{"compound": "WF₆ adsorption complex on clean Rh(111)", "system": "non-dissociative adsorption, θ = 1.01 nm⁻²", "method": "rev-vdW-DF2", "shortest interfacial W-Rh bond, adsorbate W to substrate Rh [Å]": 2.38}